Simulation summary

β-Ga₂O₃ in C2/m, silicon–calcium defect pair (Si(Ga)–Ca(Ga)), charge +1, spin 1/2, on the Ga site with 4 O at a mean 1.84 Å and the Ga site with 6 O at a mean 2.00 Å, about C1 symmetry, nucleus: Ca with 6 O at 2.18 to 2.32 Å, part of the defect, 2.32 Å from the atom with the most spin
functional: DD-PBE0 on HSE06 geometries
quadrupole coupling eQVzz/h of ⁴³Ca: -3.14 MHz
net spin on the atom (in its Voronoi cell): -0.002 electrons

monoclinic HfO2 in P21/c, Ca on Hf's site next to interstitial H, charge 0, spin 1/2, about C1 symmetry, nucleus: Ca with 1 H at 2.18 Å and 7 O at 2.21 to 2.48 Å, part of the defect, 2.48 Å from the atom with the most spin
functional: PBEsol on HSE06 geometries
remark: this charge is never the stable one; the sign means little, as η is near 1
quadrupole coupling eQVzz/h of ⁴³Ca: -1.17 MHz

cubic Y₂O₃, calcium on the yttrium site, charge 0, spin 1/2, on the Y site with 6 O at a mean 2.28 Å, about C1 symmetry, nucleus: Ca with 6 O at 2.29 to 2.52 Å, part of the defect, 2.52 Å from the atom with the most spin
functional: DD-PBE0 on HSE06 geometries
remark: a lower, rearranged state exists
quadrupole coupling eQVzz/h of ⁴³Ca: -4.35 MHz
net spin on the atom (in its Voronoi cell): 0.000 electrons

sapphire (Al₂O₃), zinc–calcium defect pair (Zn(Al)–Ca(Al)), charge -1, spin 1/2, about C1 symmetry, nucleus: Ca with 6 O at 2.08 to 2.34 Å, part of the defect, 4.11 Å from the atom with the most spin
functional: DD-PBE0 on HSE06 geometries
quadrupole coupling eQVzz/h of ⁴³Ca: -4.75 MHz
net spin on the atom (in its Voronoi cell): 0.014 electrons

AlN, calcium on the aluminum site, charge 0, spin 1/2, about Cs symmetry, nucleus: Ca with 5 N at 2.18 to 2.91 Å, part of the defect, 2.22 Å from the atom with the most spin
functional: HSE06
quadrupole coupling eQVzz/h of ⁴³Ca: -4.01 MHz
field-gradient asymmetry η: 0.29
net spin on the atom (in its Voronoi cell): 0.047 electrons
net s spin on the atom (in its PAW sphere): 0.003 electrons
net p spin on the atom (in its PAW sphere): 0.014 electrons
net d spin on the atom (in its PAW sphere): 0.031 electrons